Computed values

- single Ta impurity on a lattice site in the uppermost plane of the stepped (211) surface of Ir: rev-vdW-DF2 (remark: this method missed its lab check on pure metals) ΔE_sub (Ta from Ta(s), Ir to Ir(s)) -1.71 eV, seg. energy (ref. like site at depth 4.6 Å, negative favors this site) 0.29 eV